DFT results

crystal & symmetry & system & functional & remark & result \\
\hline
InGaZnO4 & P2/m & vacancy of In, Ga and Zn ordered in rows, charge 0, spin 1/2, on the In site with 6 O at a mean 2.19 Å, about C1 symmetry, nucleus: Zn with 5 O at 1.92 to 2.22 Å, 2.99 Å from the atom with the most spin & r2SCAN on HSE06 geometries & the state is in doubt & quadrupole coupling eQVzz/h of ⁶⁷Zn 22.5 MHz; net spin on the atom (in its Voronoi cell) 0.003 electrons \\
wurtzite-type Al0.67Sc0.33N(0001) capacitor with Ti-terminated TiN(111) electrodes at zero bias & - & 8 cation planes thick, ordered alloy with zigzag chains of the rarer cation, rock-salt TiN strained to fit the film, abrupt single-domain model, with 2/3 N added for each outermost cation at its top interface, polarized toward the top interface & TASK on r2SCAN+rVV10 geometries & not checked against measurements; the electrode is strained by up to 5.6% & out-of-plane electric field in the film (negative if it opposes the polarization) 7.3 MV/cm \\
(0001) face of beta-Si3N4 carrying 6.0 NH2 and 6.0 NH groups per square nanometer & - & etch step (*N)2(*NH)Si(OCH3) + HF(g) + H2O(g) → (*N)2SiF(OCH3)···*NH2 + H2O(g) (HF adding across the Si-N back bond (to *NH), with H2O as the proton's relay), computational cell spanning 1.50 nm² in the surface plane & HSE06-D3(BJ)//r2SCAN+rVV10 with a CCSD(T) cluster correction & not checked against measurements & co-adsorption energy of both molecules before reaction (negative if bound) -1.14 eV; reaction energy (from the separated reactants to the separated products) 0.38 eV; reaction energy (from the separated reactants to the adsorbed products, before desorption) -0.08 eV; desorption energy of the gaseous product 0.46 eV \\
a bilayer of α-In2Se3-type Ga2Se3 (fourfold side up) on α-In2Se3-type Ga2Se3 (fourfold side down) in AbBcA CaBbC stacking & - & sites lettered from the bottom, anions in capitals & r2SCAN+rVV10 & not checked against measurements & valence band maximum relative to the vacuum above (at 0.32 of the way from Γ to M) -5.059 eV; share of the valence band maximum on layer 1 from the bottom 50 %; share of the valence band maximum on layer 2 from the bottom 50 %; conduction band minimum relative to the vacuum above (at M) -3.782 eV; share of the conduction band minimum on layer 1 from the bottom 50 %; share of the conduction band minimum on layer 2 from the bottom 50 % \\
dissociation of surface-bound cyclo[C(CH2CH3)(SiCl2)CHCHCHCH] into cyclo[C(CH2CH3)(SiCl)CHCHCHCH]* and Cl* on NiSi2(111) terminated by Si & - & - & harmonic transition-state theory on optB88-vdW//rev-vdW-DF2 & the same calculation in rev-vdW-DF2 missed its lab check on barriers & log10 of the forward rate constant in s⁻¹ (200 °C) 4.1; log10 of the forward rate constant in s⁻¹ (300 °C) 5.6; log10 of the forward rate constant in s⁻¹ (400 °C) 6.7; log10 of the backward rate constant in s⁻¹ (300 °C, per site at unit coverages) 2.4 \\
fluorite PtAl2(110) with one adsorbed F atom per cell & - & 148 Å² surface cell & DFT (r2SCAN) & not checked against measurements & fraction of reflected electrons that keep their in-plane wavevector 0.90; fraction of electrons reflected into another band 0.24 \\
the gas-phase ion-pair formation e⁻ + ZnCl(OiPr) → ZnCl⁻ + OiPr⁺ (rearranged) + e⁻ & - & - & PBE0-D3(BJ)//ωB97X-D3(BJ) & not checked against measurements & thermochemical threshold energy at 0 K 7.00 eV \\
one Co adatom on free-standing monolayer h-BN with a four-atom hole (one N and its three neighbours) whose 6 rim atoms are replaced by O & - & - & HSE06+rVV10 on r2SCAN+rVV10 geometries & not checked against measurements; assumes that the spin changes freely & barrier to pass through the sheet from where it lands 0.59 eV \\
aqueous oxidation of the Si-H bond of Si(SiH3)2F-H (a cluster model of silicon) by H2O2 with HF & - & concerted oxidation pathway, 3 extra explicit waters, 1 mol L⁻¹ pre-associated etchant & LC-ωPBE-D3(BJ)/SMD//B3LYP-D4 & this method missed its lab check; the change with temperature is unreliable & log10 of the Eyring rate per bond in s⁻¹ (80 °C, 1 mol/L of preassociated etchant) -6.3 \\
gaseous Ru(chd)(CO) & - & name: carbonyl(1,3-cyclohexadiene)ruthenium & ωB97M-V//ωB97X-D3(BJ) & not checked against measurements & vertical ionization energy 7.34 eV; adiabatic ionization energy 6.58 eV; vertical electron affinity 0.46 eV; adiabatic electron affinity 0.72 eV; anion vertical detachment energy 0.86 eV \\
HfSiO4 & I41/amd & C on O's site & r2SCAN with HSE06 band edges & - & highest stable charge 6 e; lowest stable charge -2 e \\
interstitial C at the Σ = 51 asymmetric grain boundary (1 -4 0)/(-10 -2 7) (48.9°) in bcc-Mo & - & MLFF-screened site, rank 1 out of 123 counting from the most stable, areal solute concentration 0.81 atoms/nm² & DFT (r2SCAN) & - & shortest C-Mo distance 2.10 Å; Bader charge of the C solute -1.54 e; Voronoi volume of the C solute 10.3 Å³ \\
adsorbate-free Mo(110) against model SiOCH (methylated a-SiO2, 2.8 Si-bound CH3 and 1.4 OH per square nanometre) & - & initial uptake of bis(ethylcyclopentadienyl)ruthenium after the inhibitor acetylacetone (enol) (100 Pa; a layer with a one-molecule gap in each cell wherever it stays), precursor pressure at the surface 10 Pa & transition-state theory on optB88-vdW//r2SCAN+rVV10 (no better than guessing on published processes) & r2SCAN+rVV10 missed its lab check on sticking probabilities; first steps on ideal surfaces, not a film's selectivity; one patch of a glass that a learned potential made; the limits are for a further step that takes 1 s or no time; the slab may have a lower form; this approach missed its lab check on selectivity; uptake on Mo(110) may be too high; uptake on SiOCH may be too high & lower limit of log10 of the uptake rate on Mo(110) over that on SiOCH (150 °C) 2.5; upper limit of log10 of the uptake rate on Mo(110) over that on SiOCH (150 °C) 6.2 \\
gas-phase reaction SeH(iBu) → SeH + iBu & - & - & PBE0-D3(BJ) & - & Se-C distance to the leaving ligand in the reactant 1.957 Å; total Wiberg-Mayer bond order to the leaving ligand 1.00; relaxed force constant of the bond that breaks 242 N/m; Bader charge on the leaving ligand in the reactant -0.03 e; electronic dissociation energy to unrelaxed fragments 315 kJ/mol \\
Al7BN8 & #8 & Be_B defect, chemically ordered alloy & DFT (r2SCAN) & - & Bader charge of the Be atom (defect charge -1) 1.73 e \\
O-precovered Ru(0001) (0.25 ML, hcp sites, 2×2) & - & surface Ru atom (bonded to H, O and 9 Ru; 1.1 Å below the adsorbate-free surface's top heavy atom) beside reacted GeH4 (split into GeH3 (on Ru) and H (on Ru)), coverage 0.99 × 10¹⁴ cm⁻² & r2SCAN on r2SCAN+rVV10 geometries & other products may be lower & Bader charge of Ru (ground state) 0.28 e; Bader charge of Ru (with the core hole, counting its charge) -0.04 e \\
pseudomorphic tantalum on aluminum (100) & - & - & r2SCAN+rVV10 & - & biaxial misfit strain (positive if stretched) (against its own bcc (100)) -14.4 %; biaxial misfit strain (positive if stretched) (against fcc (100) at the same volume per atom) -3.9 % \\
the reaction H2O2* → 2 OH* on Ni(111) & - & - & harmonic transition-state theory on RPBE//rev-vdW-DF2 & the saddle is mainly another motion than the bond's breaking & log10 of the forward rate constant in s⁻¹ (200 °C) 12.0; log10 of the forward rate constant in s⁻¹ (300 °C) 12.2; log10 of the forward rate constant in s⁻¹ (400 °C) 12.3; log10 of the backward rate constant in s⁻¹ (300 °C, per site at unit coverages) -13.6; log10 of the reaction probability per collision from the gas (300 °C) -3.1 \\
polar Pca2₁ phase of ZrO2 with 3.12 cat.% Mg and compensating vacancies on 1.56% of O sites & - & cell and ions relaxed to zero stress, single Zr31MgO63 SQS cell & hybrid DFT (HSE06) & not checked against measurements & mean optical permittivity 4.61 \\
monoclinic zirconium oxide & #14 & nearest-neighbor H_i–Cl_O pair, charge 0, at a 3-fold site of O, C1 symmetry, local vibrational mode: the 2nd highest of 3 & PBEsol at r2SCAN's lattice & - & harmonic wavenumber (72-site cell, one k-point) 1088 cm-1 \\
alpha-quartz silicon dioxide & #154 & nearest-neighbor C_Si–Al_Si pair, in the q = -1 charge state & DFT (r2SCAN) & - & Bader charge of O (one atom 0.6 Å from the defect's centre) -1.39 e; Bader charge of O (one atom 2.0 Å from the defect's centre) -1.40 e; Bader charge of O (one atom 2.3 Å from the defect's centre) -1.61 e; Bader charge of O (one atom 2.4 Å from the defect's centre) -1.38 e; Bader charge of O (one atom 2.6 Å from the defect's centre) -1.39 e; Bader charge of O (one atom 2.7 Å from the defect's centre) -1.61 e \\
conversion of Ga(OH)2(OGa(OH)2(H2O))(H2O) into GaBr(OH)2(H2O) and Ga(OH)3(H2O) by reaction with HBr in water & - & pure water as a continuum only, non-dissociated solutes at 1 mol/L & LC-ωPBE-D3(BJ)/SMD//B3LYP-D4 & checked against only a few measurements & Gibbs energy of reaction at 25 °C -30.4 kJ/mol \\
D011 NiAl3 & - & (100) surface orientation, [001] transport direction, no grain boundaries, purely diffuse surface scattering & r2SCAN + a Boltzmann size-effect model & not checked against measurements; its bulk resistivity comes from a calculation that missed its lab check & square-wire resistivity at 295 K (5 nm wide) 40.6 μΩ cm; square-wire resistivity at 295 K (10 nm wide) 28.1 μΩ cm; square-wire resistivity at 295 K (20 nm wide) 21.5 μΩ cm \\
intermediate local minimum on the potential energy surface of the gas-phase protolysis MoO2Br2 + N2H4 → MoO2(NH2NH)Br + HBr & - & on the singlet surface, old H-N bond retained and new Mo-N bond formed, other reacting bonds absent & ωB97X-D3(BJ) & - & entropy at 298 K and 1 bar relative to the separated reactants -163.5 J/(mol K); Br-H distance (additional bond between the two reactants) 2.10 Å; Br-H Mayer bond order (additional bond between the two reactants) 0.28; total Hirshfeld charge on the first reactant's atoms -0.38 e \\